compound	space group	theory	remark	result
LuAgPb	#186	PET-OMat-S (machine-learned potential)	-	polycrystalline shear modulus in the Voigt-Reuss-Hill approximation 27.55 GPa; VRH-averaged elastic modulus E 72.10 GPa; elastic constant C$_{11}$ 104.8 GPa; elastic constant C$_{12}$ 62.63 GPa; elastic constant C$_{13}$ 40.74 GPa; elastic constant C$_{33}$ 80.09 GPa
Sc$_3$CoCu$_2$	#123	PET-OMat-S (machine-learned potential)	-	polycrystalline shear modulus in the Voigt-Reuss-Hill approximation 40.08 GPa; VRH-averaged elastic modulus E 105.6 GPa; elastic constant C$_{11}$ 138.6 GPa; elastic constant C$_{12}$ 73.91 GPa; elastic constant C$_{13}$ 77.84 GPa; elastic constant C$_{33}$ 132.2 GPa
Y4P3Bi	Pm-3m	SOGGA11	-	polycrystalline shear modulus in the Voigt-Reuss-Hill approximation 48.14 GPa; VRH-averaged elastic modulus E 118.0 GPa; elastic constant C$_{11}$ 168.0 GPa; elastic constant C$_{12}$ 23.50 GPa; elastic constant C$_{44}$ 36.48 GPa; polycrystalline Poisson's ratio ν (Hill average) 0.226
NaGdSe$_2$	#166	DFT-PBEsol	-	polycrystalline shear modulus in the Voigt-Reuss-Hill approximation 25.03 GPa; VRH-averaged elastic modulus E 62.07 GPa; elastic constant C$_{11}$ 87.67 GPa; elastic constant C$_{12}$ 23.63 GPa; elastic constant C$_{13}$ 22.58 GPa; elastic constant C$_{33}$ 54.18 GPa
Cd3Hg3Se5Te	P3m1	DFT (r2SCAN)	-	polycrystalline shear modulus in the Voigt-Reuss-Hill approximation 13.92 GPa; VRH-averaged elastic modulus E 38.13 GPa; elastic constant C$_{11}$ 72.44 GPa; elastic constant C$_{12}$ 39.96 GPa; elastic constant C$_{13}$ 34.50 GPa; elastic constant C$_{33}$ 76.22 GPa
Mg6S5Se	C2/m	vdW-DF2	-	polycrystalline shear modulus in the Voigt-Reuss-Hill approximation 46.47 GPa; VRH-averaged elastic modulus E 113.0 GPa; polycrystalline Poisson's ratio ν (Hill average) 0.216; polycrystalline longitudinal sound velocity 6.773 km s⁻¹; transverse wave speed c$_T$ in a polycrystalline solid 4.078 km s⁻¹
Pd$_8$AuGe$_2$	#12	MACE-MPA-0 (machine-learned potential)	-	polycrystalline shear modulus in the Voigt-Reuss-Hill approximation 40.24 GPa; VRH-averaged elastic modulus E 110.1 GPa; polycrystalline Poisson's ratio ν (Hill average) 0.368; polycrystalline longitudinal sound velocity 4.101 km s⁻¹; transverse wave speed c$_T$ in a polycrystalline solid 1.873 km s⁻¹; θ$_D$ from the mean sound velocity 250.9 K
MnFe$_5$Co$_6$	#65	SevenNet-0 (machine-learned potential)	doubtful: it relaxed to a cell whose proportions differ from the given one's by over 8%	polycrystalline shear modulus in the Voigt-Reuss-Hill approximation 52.94 GPa; VRH-averaged elastic modulus E 137.3 GPa; polycrystalline Poisson's ratio ν (Hill average) 0.296; polycrystalline longitudinal sound velocity 4.583 km s⁻¹; transverse wave speed c$_T$ in a polycrystalline solid 2.466 km s⁻¹; θ$_D$ from the mean sound velocity 369.3 K